RPBE run on RuAl(110)-supported Mo_6 cluster (bare support), adsorbed without reacting with the surface (remark: the same calculation in r2SCAN+rVV10 missed its lab check) finished: energy of the heaped or upright form less the flat-lying form = 0.46 eV
HSE06-D3(BJ)//r2SCAN+rVV10 with a CCSD(T) cluster correction run on Si(111) with a full layer of H, one on each top Si atom, etch step (*Si)SiCl3 + Cl2(g) → *SiCl + SiCl4(g) (Cl2 breaking the last Si-Si back bond), lateral cell area of 1.15 nm² (remark: r2SCAN+rVV10 missed its lab check on barriers; a lower path may exist) finished: intrinsic barrier from the adsorbed state = 1.61 eV, TS energy relative to separated reactants = 1.33 eV, reverse barrier height referenced to the adsorbed products = 4.73 eV, overall barrier height with desorption, max(Ej − Ei) for state j after state i = 1.61 eV
r2SCAN run on amorphous Ga2O3 (a-Ga2O3), O atom (bonded to 3 Ga at 1.86 to 2.00 Å), quenched, defect-free, sample ID 4 (remark: such values missed their lab check; a learned potential made the glass) finished: nuclear quadrupole coupling constant C_Q of ¹⁷O = 5.18 MHz, quadrupolar asymmetry parameter ηQ = 0.59
r2SCAN-D4/SMD//B3LYP-D4 run on the aqueous cleavage of the Si-O bond of Si(CH3)(OH)2-OSiH3 (a cluster model of a low-k organosilicate) by H3PO4, 3 further explicit waters, etchant at 1 mol/L, associative path (remark: this method missed its lab check; the change with temperature is unreliable) finished: log10 of the Eyring rate constant per bond (s⁻¹) at 80 °C and 1 M etchant = 0.0, log10 of the Eyring rate constant per bond (s⁻¹) at 160 °C and 1 M etchant = 0.4
HSE06 on r2SCAN+rVV10 geometries run on 4-monolayer WS2 film in the AbA/BcB/CaC/AbA configuration, stacking listed bottom to top, anions in uppercase, under an out-of-plane electric field D/ε0, positive pointing up, fixed atomic positions, step = top minus bottom vacuum potential, excluding the drop of the applied field itself (remark: not checked against measurements) finished: Δφ (D/ε0 = -2 V/nm) = -4181.2 mV, Δφ (D/ε0 = 0 V/nm) = -145.4 mV, Δφ (D/ε0 = 2 V/nm) = 3889.8 mV
r2SCAN run on amorphous In-Ga-Zn-O (In:Ga:Zn = 1:3:2), O atom (bonded to 2 In, 1 Ga and 1 Zn at 1.89 to 2.30 Å), quenched, defect-free, sample ID 4 (remark: such values missed their lab check; a learned potential made the glass; the sign means little, as η is near 1) finished: nuclear quadrupole coupling constant C_Q of ¹⁷O = -2.34 MHz, quadrupolar asymmetry parameter ηQ = 0.98
rev-vdW-DF2 on r2SCAN+rVV10 geometries run on one N atom on free-standing graphene with a six-atom hole (one ring) whose 6 rim atoms are replaced by N (remark: barely checked against measurements) finished: binding energy at the most stable site (relative to the free atom, positive if bound) = 2.35 eV, energy relative to ½ N2 (at its deepest site) = 2.77 eV, energy relative to an adatom on the pristine sheet (at its deepest site) = -1.56 eV
r2SCAN-D4//ωB97X-D3(BJ) run on dissociative electron capture by gaseous GeCl2(C2H4) to form the GeCl2⁻ anion and neutral C2H4 (remark: not checked against measurements) finished: thermodynamic energy threshold E_thr at 0 K = -1.23 eV
r2SCAN+rVV10 run on Ta(NMe2)5 adsorbed on bare Co(0001), molecular adsorption, coverage 0.68 nm⁻² finished: deformation energy of the substrate = 0.02 eV, adsorbate deformation energy = 0.08 eV, interaction energy between the deformed adsorbate and the deformed surface = -1.40 eV, Ec^nl contribution to E_ads = -0.90 eV
r2SCAN + T-matrix and Boltzmann transport run on zincblende GeSi, Sn_Ge defect, ordered cell, neutral defect (remark: this method missed its lab check; the real, disordered material conducts heat much less well) finished: defect concentration nd that lowers κL by 10% at 300 K = 8.3e+18 cm⁻³, defect concentration nd that lowers κL by 50% at 300 K = 1.4e+20 cm⁻³
scalar-relativistic LDA run on isolated neutral B–Mo diatomic system, lowest state found, E(AB) − E(A) − E(B) (remark: not checked against measurements) finished: interaction energy at a separation of 0.9 Å = 53.88 eV, interaction energy at a separation of 1 Å = 30.65 eV, interaction energy at a separation of 1.1 Å = 16.85 eV, interaction energy at a separation of 1.2 Å = 8.514 eV, interaction energy at a separation of 1.3 Å = 3.049 eV, interaction energy at a separation of 1.4 Å = -0.204 eV
optB88-vdW//rev-vdW-DF2 run on Ti(NH)F2* → TiF2* + NH* on N/Ti-terminated TiN(100) (remark: this method puts whole depositions too far uphill) finished: reaction energy E_rxn, non-interacting separate adsorbates = 1.66 eV
HSE06 run on interstitial carbon near the 4H-SiC(1-100)/SiO2 interface, 0.1 Å into the amorphous SiO2 from interface 1, bonded to 1 C + 1 O + 1 Si at charge +2, bonded to 1 C + 3 Si at charge -2 (remark: one site in one model; includes a wider rearrangement of the stack; this method missed its lab check; includes rebonding) finished: E_vert(-1 → 0) − EV in 4H-SiC = 1.40 eV, reorganization energy in the final charge state, q = -1 → 0 = 1.48 eV, mass-weighted distortion ΔQ (0/-1) = 15.4 amu^½ Å
HSE06 run on 1T-hafnium(IV) sulfide in P-3m1, Cr_i defect (remark: this charge state isn't settled) finished: shortest Cr–S bond length, q = +3 = 2.45 Å, shortest Cr–S bond length, q = +2 = 2.49 Å
ωB97X-D3(BJ) run on the product complex of the gas-phase ligand exchange HfCl4 + Zn(C2H5)2 → Hf(C2H5)Cl3 + Zn(C2H5)Cl, singlet finished: entropy change from the isolated reactants at 298 K and 1 bar = -151.6 J/(mol K), length of the additional Cl-Zn bond between the two reactants = 2.35 Å, Mayer bond order of the additional Cl–Zn bond between the two reactants = 0.50, Hirshfeld charge of the first reactant fragment = -0.14 e
r2SCAN + Boltzmann transport with a constant mean free path run on orthorhombic ZrAu4 in Pnma, r2SCAN-relaxed structure, b < a < c (remark: this method missed its lab check) finished: 295 K Hall concentration (unsigned, from the mean Hall coefficient) = 3.25 ×10²² cm⁻³, Hall mobility at 295 K divided by the mean free path in nm = 0.918 cm²/(V s)